RPBE//rev-vdW-DF2 run on decomposition of surface-bound CH₂CH₂N(CH₂)CH₂ to surface-bound CH₂CH₂NCH₂ and CH₂ on aluminum-terminated Ni₂Al₃(10-11) (remark: not checked against measurements) finished: ΔE_r (each adsorbed species calculated separately) = -0.64 eV
rev-vdW-DF2 run on the reaction Ir(EtCp)(chd)* + O* → Ir(cyclo[CH2CHCHCHCHCH])(EtCp)* + OH* on Ir(100), chd: 1,3-cyclohexadiene (remark: this method puts whole depositions too far uphill; an adsorbed state has a lower form, perhaps behind a barrier; an adsorbate's ring lies on the surface, and has nearly left its metal) finished: ΔE_r (each adsorbed species calculated separately) = -3.98 eV
rev-vdW-DF2 on r²SCAN+rVV10 geometries run on a-SiOC (9 at.% C, H-free, Si₄₂C₁₀O₆₄ supercell), reaction Si-C + HBr → Si-Br + H-C of one molecule with one Si-C bond, at one 1.97 Å bond picked for a low product, with the attacked Si bonded to 3 O and 1 C, and the leaving C to 4 Si at angles of 100°, 110° and 111° to the bond (remark: the same calculation in r2SCAN+rVV10 missed its lab check on reaction energies; the glass is a bond-switching model) finished: ΔE_r with respect to the isolated gas molecule and the empty glass host (exothermic if < 0) = -2.11 eV
r²SCAN+rVV10//rev-vdW-DF2 run on the reaction Al(CH3)2Cl* → Al(CH3)Cl* + CH3* on Al-terminated NiAl(100) (remark: this method puts whole depositions too far uphill) finished: ΔE_r (each adsorbed species calculated separately) = -0.40 eV
RPBE//rev-vdW-DF2 run on elementary step *SiBrI → *SiI + *Br on the Si/Ti-terminated (131) facet of TiSi₂ (C54 structure, a < b < c) (remark: not checked against measurements; a bond is so stretched that an adsorbate may be little more than its pieces) finished: ΔE_r (each adsorbed species calculated separately) = -0.59 eV
r²SCAN+rVV10//rev-vdW-DF2 run on splitting of chemisorbed SiCl₂F₂ into adsorbed SiClF₂ and a chlorine adatom on Si-terminated Mo₅Si₃(110) (remark: not checked against measurements) finished: ΔE_r (each adsorbed species calculated separately) = -1.41 eV
rev-vdW-DF2 run on elementary step *Al(CH₃)₃I + *MoO₂I → *Al(CH₃)₂I + *MoO₂(CH₃)I on the Mo(111) surface (remark: this method puts whole depositions too far uphill; a pose with a barely broken bond is lower) finished: ΔE_r (each adsorbed species calculated separately) = -1.35 eV
RPBE//rev-vdW-DF2 run on conversion of surface-bound cyclo[C(CHCH₂)CHCHCHCH] to cyclo[C(CHCH)CHCHCHCH] by O adatoms, with OH* as co-product, on Rh(100) (remark: not checked against measurements) finished: ΔE_r (each adsorbed species calculated separately) = -0.02 eV